* IrTaZn2 in I-4m2, No. 119, Ta_Ir⁰, periodic cell with 32 atoms: DFT (LDA) theoretical highest occupied to lowest unoccupied eigenvalue gap 0.000 eV
* ordered Cd0.3Hg0.1Zn0.6S in Pm, No. 6: DFT (LDA) hole effective mass (harmonic mean over directions) 0.420 m_0
* ordered InP0.5Sb0.5 in Pm, No. 6, Cd_In (site 4 of 6), sublattice concentration 1/12: mBEEF theoretical highest occupied to lowest unoccupied eigenvalue gap 0.000 eV
* CuSc6SeTe in P-6, No. 174: DFT (r2SCAN) calculated density 4.768 g/cc, avg. NN distance rNN 2.803 Å, cell parameter a 7.640 Å, length of lattice vector c 3.719 Å, average distance d_avg from Te to the 9 nearest atoms 3.018 Å, average distance d_avg from Se to the 9 nearest atoms 2.920 Å
* In7Se8V in Pm, No. 6, intermediate pair configuration: DFT (LDA) (remark: doubtful: it includes the strain energy of another functional's geometry) E_int of the pair (< 0 for attraction) -0.119 eV
* Au7Ag2 in P-31m, neutral Au vacancy (next to 2 Ag and 10 Au), 27-atom cell, Au-rich: DFT-PBEsol defect formation enthalpy ΔHf 0.7 eV
* ordered In0.6Ga0.4As0.4Sb0.6 in R3m, No. 160, (11-20) surface, t_film = 4.4 Å: DFT (LDA) electron affinity χ 3.9 eV
* Pt9AuCu2 in P4/mmm, neutral Au vacancy, 48-atom cell: DFT (r2SCAN) density of states N(E) averaged over approximately EF ± 0.4 eV 0.839 states/eV per atom
* Co3Pd2Pt, film with its surfaces parallel to the (100) planes, approximately 11 Å thick, indexed in the ordered unit cell, with Cu on the outermost Pd sites: DFT-PBEsol vacuum work function 4.6 eV
* Bi2Te3-type In2Te3 in R-3m, Sn substituting for In, 1 in 14: r2SCAN+D3(BJ) density of states N(E) averaged over approximately EF ± 0.4 eV 0.305 states/eV per atom
* InNTi2 in R-3m, No. 166, Al_In, sublattice concentration 1/7: mBEEF (remark: doubtful: it includes the strain energy of another functional's geometry) substitutional energy -0.3 eV
* CoGaHfIr in F-43m, No. 216: OFR2 theoretical bandgap 0.0 eV
* Zn3Si2GeP6 in C2: DFT-PBEsol polycrystalline longitudinal sound velocity 6.558 km/s, isotropic aggregate VS 3.759 km/s, Debye temperature from elastic wave velocities 466.0 K
* GeLaNPd in P4/nmm, No. 129, C_N, sublattice concentration 1/8: PBEsol+DMFT largest paramagnetic-state d-shell local moment at long times 0.010 μB, maximum short-time (τ = 0) d-shell moment 0.742 μB
* C2SZr3 in P63/mmc, No. 194, N_C, sublattice concentration 1/16: DFT (r2SCAN) substitutional energy -1.3 eV
* ordered W0.5Mo0.5O2 in P-6m2, No. 187, V_O⁰ (next to 3 Mo), +2% biaxial strain in the (0001) plane, 24-atom supercell: rev-vdW-DF2 mean outward displacement of first-shell atoms from the defect site 0.000 Å, largest displacement magnitude among host-lattice atoms 0.055 Å
* CHf2Zr2 in C2/m, No. 12: DFT (r2SCAN) volume per atom 19 A^3/atom
* CuMoNi2 in P4/mmm, No. 123: DFT-PBEsol density of states N(E) averaged over approximately EF ± 0.2 eV 0.737 states/eV per atom, average electron speed at the Fermi level 3.691 10⁵ m/s, modulus of rigidity (Hill average) 89.77 GPa, Young's modulus E in the Hill approximation 237.5 GPa, elastic stiffness constant C11 371.0 GPa, elastic stiffness constant C12 107.2 GPa
* AgBa2NRh in P4/mmm, No. 123, Mn_Ag, sublattice concentration 1/6: GAM density of states N(E) averaged over approximately EF ± 0.4 eV 0.538 states/eV per atom, spin polarization near the Fermi level -14.13 %, net μ_spin per cell 4.489 μB, maximum site-projected spin moment 4.395 μB
* Sr2Rh3Zn in R-3m, neutral Rh-on-Zn antisite, 24-atom cell, from the pure elements: DFT-PBEsol defect formation enthalpy ΔHf 0.3 eV
* GaRu4Y5 in P4/mmm, No. 123, (110) surface, t_film = 9.6 Å: DFT-PBEsol vacuum work function 3.6 eV
* Al4CN2O in I-42m, P substituting for C, 1 in 5: DFT (LDA) (remark: doubtful) net μ_spin per cell 0.001 μB, maximum site-projected spin moment 0.000 μB
* Y6Ru5Ag, (001) film, about 7 Å thick ({110} on the underlying cubic axes), with Rh for the outermost Ru: DFT-PBEsol theoretical bandgap 0.0 eV
* Br3FrMn in P63/mmc, No. 194, S_Br, sublattice concentration 1/18: DFT-PBEsol (remark: not the ground state) net μ_spin per cell 29 μB, maximum site-projected spin moment 4.450 μB